Q: What does vdW-DF2 give for the (100) surface of BaAgF5 (P-1) (8.3 Å film)?
A: The CBM depth below vacuum is 6.10 eV.

Task: estimate the EV93 result for the (11$\bar{2}$0) facet of AlZn$_{4}$Pt$_{2}$Si (P$\bar{6}$m2) (6.3 Å thin film).
Answer: density of states within about 0.2 eV of the Fermi energy 0.362 states/eV per atom

Task: estimate the DFT-LDA result for neutral indium on the aluminum site (site 4 of 5) in Al$_{5}$InP$_{2}$As$_{4}$ (P1) (relative to the pure elements, supercell of 24 atoms) (remark: doubtful: it includes the strain energy of another functional's geometry).
Answer: defect formation energy 0.56 eV

Q: What does r²SCAN give for Ga$_{2}$Cu$_{5}$Au (I4/mmm)?
A: The lattice parameter a is 5.305 Å and the c-axis length is 7.429 Å.

Q: What does vdW-DF-cx give for MgCa$_{3}$O$_{4}$ (Cmmm)?
A: The theoretical VBM–CBM gap is 3.93 eV.

Task: estimate the r²SCAN result for FePS (P2$_{1}$/c).
Answer: theoretical largest E$_{g}$ near the Fermi energy 0.668 eV and theoretical occupied-unoccupied gap 0.668 eV
When it is measured, the band gap is 0.25 eV (arsenopyrite type, ceramic, thermal gap, from data above 500 K, resistivity versus temperature).

Task: estimate the r²SCAN result for chromium-site nickel in Cr$_{2}$W (Fd$\bar{3}$m) (site fraction 1/16).
Answer: substitutional energy -0.39 eV

Q: What does HSE give for palladium-site platinum (site 1 of 3) in InPd$_{4}$Sr$_{2}$As$_{3}$ (C222) (site fraction 1/12)?
A: The substitutional energy is 0.10 eV.

Task: estimate the r²SCAN result for a neutral nitrogen-site vacancy in IrZr$_{3}$N (Cmcm) (relative to the pure elements, supercell of 30 atoms).
Answer: defect formation energy 4.30 eV

Q: What does DFT-LDA give for the (010) surface of Au3Sb2 (Ibam) (11.3 Å film)?
A: The work function Φ is 4.84 eV.

Q: What does r²SCAN give for the (100) surface of K3NiO2 (P42/mnm) (12.0 Å film)?
A: The total magnetic moment per atom is 0.17 μ_B/atom.

Task: estimate the sX-LDA result for the (11$\bar{2}$0) facet of strontium telluride (SrTe) (P6$_{3}$/mmc) (11.5 Å thin film) (remark: doubtful: it includes the strain energy of another functional's geometry).
Answer: surface formation energy 0.63 J/m2